Task: estimate the r2SCAN+U result for PbV2O7 (P63/m).
Answer: net spin moment 0.00 μB/atom

Task: estimate the r2SCAN meta-GGA result for Rb8Na2LiInAl4F24 (P4/mmm).
Answer: formation enthalpy -3.36 eV/atom

Task: estimate the RPBE result for the (010) facet of VCo2B4 (Immm) (remark: on (010), C next to Co, O to B and Co).
Answer: RPBE activation energy for CO2 dissociation from the gas phase 1.42 eV, RPBE energy of the CO2 dissociation transition state relative to the gas-phase molecule and clean surface 1.42 eV and dissociative chemisorption energy of CO2 with fragments on neighbouring sites at the RPBE level -0.33 eV

Q: What does r2SCAN meta-GGA give for BaCuGa (I41md)?
A: The shear modulus μ is 12 GPa and the Young's modulus (Y) is 32 GPa.

Task: estimate the r2SCAN meta-GGA result for TaV4W17PbAs (I4mm).
Answer: net spin moment 0.00 μB/atom

Task: estimate the r2SCAN meta-GGA result for In2Al5N4 (R3m).
Answer: crystal density 4.52 g/cm^3, energy of cohesion 4.87 eV/atom and total density of states (TDOS) at EF 0.11 per eV per atom

Task: estimate the r2SCAN meta-GGA result for Eu4Hf13N21 (P3).
Answer: crystal density 10.05 g/cm^3, energy relative to competing phases 133 meV/atom, energy of cohesion 6.74 eV/atom and total density of states (TDOS) at EF 0.37 per eV per atom

Task: estimate the r2SCAN meta-GGA result for cobalt monogermanide (CoGe) (P6/mmm).
Answer: crystal density 8.11 g/cm^3, energy of cohesion 4.37 eV/atom and total density of states (TDOS) at EF 0.328 per eV per atom
Experimentally, CoGe (Ni3Sn4 type, C2/m) has a density of 8.24 g/cm³ (pycnometric).

Task: estimate the r2SCAN meta-GGA result for BaMg2N2 (P-3m1).
Answer: calculated smallest direct band-gap energy Eg,dir 1.64 eV

Q: What does r2SCAN meta-GGA give for K3GaSiO5 (Pna21)?
A: The crystal density is 3.08 g/cm^3, the energy relative to competing phases is 24 meV/atom and the energy of cohesion is 4.74 eV/atom.

Task: estimate the DD-RSH-CAM with spin-orbit coupling result for MgHfN2 (I41/amd).
Answer: calculated Eg 1.94 eV

Task: estimate the r2SCAN meta-GGA result for Ni2VPb (Pmmn).
Answer: mean atomic volume 16.9 Å³/atom

Q: What does r2SCAN meta-GGA give for SrBe4O5 (Pnna)?
A: The formation enthalpy is -2.85 eV/atom.

Q: What does HSE06 hybrid DFT give for GaClF2 (P4/ncc)?
A: The calculated Eg is 3.59 eV.

Task: estimate the r2SCAN+rVV10 result for RbGaC9Te2 (Pmna).
Answer: formation enthalpy -0.21 eV/atom

Q: What does r2SCAN meta-GGA give for IrSi2 (Cmce)?
A: The crystal density is 9.36 g/cm^3, the energy relative to competing phases is 73 meV/atom, the energy of cohesion is 6.01 eV/atom and the total density of states (TDOS) at EF is 0.16 per eV per atom.